We ran HSE06 on Ba₃Sr₂In₂Se₆ [#166] and found that its computed Eg (direct) is 2.09 eV.